| compound | symmetry | theory | calculated Eg [eV] |
|---|---|---|---|
| BiCu3Se4 | No. 121 | DFT-r2SCAN | 0.00 |